DFT results

## PbZrO3 (space group I4/m), (110) surface
r2SCAN results
surface energy: 0.31 J/m2

## Ti₃MoIr₂(011̄4) surface (space group #164)
r2SCAN results
surface energy: 3.01 J/m2

## V₅AlC₂(013) surface (space group #71)
r2SCAN results
surface energy: 2.61 J/m2

## Hf₅GaSn₃(101̄0) surface (space group #193)
r2SCAN results
surface energy: 1.50 J/m2

## ordered Mg₀.₂₅Zn₀.₇₅S(110) surface (space group #31)
r2SCAN results
surface energy: 0.49 J/m2

## Cu₃VTe₂Se₂(110) surface (space group #35)
r2SCAN results
surface energy: 0.45 J/m2

## BiInTe(301) surface (space group #62)
r2SCAN results
remark: perhaps lowered by a distortion
surface energy: 0.37 J/m2

## SrZn2As2 (space group Pnma), (011) surface
r2SCAN results
surface energy: 0.67 J/m2

## CuGeO₃ (copper germanate) (space group #14), (111̄) facet
r2SCAN+U+rVV10 results
surface energy: 1.14 J/m2

## pyroxene-type BiGaO₃(012) surface
r2SCAN+rVV10 results
surface energy: 0.85 J/m2

## Sr₃AlAs₃(100) surface (space group #64)
r2SCAN results
surface energy: 0.49 J/m2

## ScZr₂Sn(010) surface (space group #63)
r2SCAN results
surface energy: 0.84 J/m2